First-principles data

Calculations on TiKO2 (R-3m) with DFT-PBEsol yield a mass density of 4.11 g/cm³ and a density of states at the Fermi level of 0.56 per eV per atom. Calculations on zinc thioindate (ZnIn2S4) (P3m1) with r2SCAN+rVV10 yield a mass density of 4.47 g/cm³, a formation energy ΔEcp relative to the most competing phases of 75 meV per atom and a cohesive energy of the solid of 3.52 eV/atom. Measurements on ZnIn2S4 ((III)a layered polytype, R3m) find a density of 4.42 g/cm³.